* monoclinic NaVO2 [C2/m, #12]: r2SCAN+rVV10 total magnetic moment per atom 0.00 μ_B/atom
* hexagonal NbFe6Pb6 [P6/mmm, #191]: vdW-DF-cx total magnetic moment per atom 1.16 μ_B/atom
* orthorhombic Li2VSe2 [Fmm2, #42]: DFT-r2SCAN total magnetic moment per atom 0.60 μ_B/atom
* cubic MnPtAlSn [F-43m, #216], on the lattice of MnNiAlSn: DFT-PBEsol total magnetic moment per atom 0.86 μ_B/atom
* beta-CsCoO2: DFT-r2SCAN total magnetic moment per atom 0.00 μ_B/atom
* orthorhombic FeB [Pnma, #62], -0.5% uniaxial strain along [001]: DFT-PBEsol total magnetic moment per atom 0.55 μ_B/atom; vs measured: unstrained FeB (Pnma): saturation moment per atom 0.56 μB (extrapolated to 0 K)
* hexagonal NiS [P63/mmc, #194], on the lattice of NiSe: DFT (LDA) total magnetic moment per atom 0.00 μ_B/atom
* Sr2FeO2I2, two-dimensional structure: DFT-PBEsol total magnetic moment per atom 0.51 μ_B/atom